AlCsO₂ in Fd-3m, #227 | DFT (r2SCAN) | constant-volume specific heat capacity at 298 K 0.397 kJ/(kg K)
MgB₂F₈ in C2/m, #12, mobile holes (h⁺) | HSE06+SOC (remark: The holes are so heavy that they may hop rather than move in bands, which the calculation assumes) | thermopower at 600 K for a doping level of 1e+18 cm⁻³ 863 uV/K | thermopower at 600 K for a doping level of 1e+19 cm⁻³ 665 uV/K | thermopower at 600 K for a doping level of 1e+20 cm⁻³ 467 uV/K | thermopower at 600 K for a doping level of 1e+21 cm⁻³ 270 uV/K
Sn5O2(PO4)2 in P-1, holes | r²SCAN+SOC | thermopower at 600 K for a doping level of 1e+18 cm⁻³ 695 uV/K | thermopower at 600 K for a doping level of 1e+19 cm⁻³ 497 uV/K | thermopower at 600 K for a doping level of 1e+20 cm⁻³ 302 uV/K | thermopower at 600 K for a doping level of 1e+21 cm⁻³ 130 uV/K
epsilon-InSe in P-6m2 | r²SCAN+SOC (remark: The undoped crystal's own electrons and holes change the coefficient by 10 μV/K or more up to 10¹⁸ per cm³ at 900 K, and the second set's often at heavier doping and lower temperature too. Those values hang on the gap, and on giving electrons and holes the same relaxation time. r2SCAN usually makes a gap too narrow. HSE06 gives these bands a gap of 1.13 eV) | relaxation-time-normalized electrical conductivity of the undoped crystal parallel to the a axis at 600 K 0.00083 ×10¹⁸ per Ω m s | relaxation-time-normalized electrical conductivity of the undoped crystal parallel to the a axis at 900 K 0.021 ×10¹⁸ per Ω m s | intrinsic electrical conductivity in the c direction divided by the relaxation time at 600 K 0.0019 ×10¹⁸ per Ω m s | intrinsic electrical conductivity in the c direction divided by the relaxation time at 900 K 0.044 ×10¹⁸ per Ω m s